Calculated properties

orthorhombic Sr₂Ca₅Sn₃N₂ (strontium calcium tin nitride) in No. 65 was studied in r2SCAN meta-GGA, where its average Sr Bader charge equals 1.32 e, its average Ca Bader charge equals 1.35 e, its average Sn Bader charge equals -1.78 e and its average N Bader charge equals -2.05 e.

monoclinic C₅H₄BrCl₂CuN in No. 15 was studied in r2SCAN+rVV10, where its average N Bader charge equals -1.31 e, its average H Bader charge equals 0.12 e, its average Cu Bader charge equals 1.03 e, its average C Bader charge equals 0.20 e, its average Br Bader charge equals -0.02 e and its average Cl Bader charge equals -0.59 e.

La4PTe3 in I4/mmm was studied in r2SCAN+rVV10, where its average La Bader charge equals 1.54 e, its average P Bader charge equals -1.88 e and its average Te Bader charge equals -1.43 e.

Within r2SCAN meta-GGA, orthorhombic Ni-Pt-Cu compound Ni₂Pt₂Cu in No. 71 is found to have an average Ni Bader charge of 0.30 e, an average Pt Bader charge of -0.49 e and an average Cu Bader charge of 0.38 e.

Within r2SCAN+rVV10, rhombohedral silver indium selenide (AgInSe₂) in No. 160 is found to have an average Ag Bader charge of 0.29 e, an average In Bader charge of 1.09 e and an average Se Bader charge of -0.69 e.

hexagonal NdPt₂B (neodymium platinum boride) in No. 180 was studied in r2SCAN meta-GGA, where its average Nd Bader charge equals 1.72 e, its average Pt Bader charge equals -0.98 e and its average B Bader charge equals 0.24 e.

orthorhombic Zr₂Co₃Si₅ (zirconium cobalt silicide) in No. 72 was studied in r2SCAN meta-GGA, where its average Zr Bader charge equals 1.66 e, its average Co Bader charge equals -1.09 e and its average Si Bader charge equals -0.01 e.

Within r2SCAN meta-GGA, orthorhombic Hf₃Ni₂Ge₃ (hafnium nickel germanide) in No. 63 is found to have an average Hf Bader charge of 1.47 e, an average Ni Bader charge of -0.66 e and an average Ge Bader charge of -1.03 e.

Within r2SCAN+rVV10, monoclinic PaAt₄ in No. 12 is found to have an average Pa Bader charge of 1.95 e and an average At Bader charge of -0.49 e.

Within r2SCAN+U, orthorhombic Ba₄CaMo₃O₁₂ (barium calcium molybdenum oxide) in No. 71 is found to have an average Ba Bader charge of 1.59 e, an average Ca Bader charge of 1.54 e, an average Mo Bader charge of 2.53 e and an average O Bader charge of -1.29 e.

Within r2SCAN meta-GGA, rhombohedral Y-Sc-Mg-Zn compound YSc₂MgZn₄ in No. 166 is found to have an average Y Bader charge of 1.50 e, an average Sc Bader charge of 1.40 e, an average Mg Bader charge of 1.53 e and an average Zn Bader charge of -1.46 e.

Within r2SCAN meta-GGA, monoclinic Hf₂Ni₂P₃ (hafnium nickel phosphide) in No. 12 is found to have an average Hf Bader charge of 1.78 e, an average Ni Bader charge of -0.01 e and an average P Bader charge of -1.18 e.

Ta4W3 in I4/mmm was studied in r2SCAN meta-GGA, where its average Ta Bader charge equals 0.38 e and its average W Bader charge equals -0.51 e.

Within r2SCAN meta-GGA, Pr5Sn4 in Pnma is found to have an average Pr Bader charge of 1.36 e and an average Sn Bader charge of -1.70 e.

orthorhombic La₂MnTaN₅ (lanthanum manganese tantalum nitride) in No. 36 was studied in r2SCAN meta-GGA, where its average La Bader charge equals 1.91 e, its average Mn Bader charge equals 1.49 e, its average Ta Bader charge equals 2.45 e and its average N Bader charge equals -1.55 e.

Within r2SCAN meta-GGA, tetragonal U₂OsC₂ (uranium osmium carbide) in No. 139 is found to have an average U Bader charge of 1.84 e, an average Os Bader charge of -0.56 e and an average C Bader charge of -1.56 e.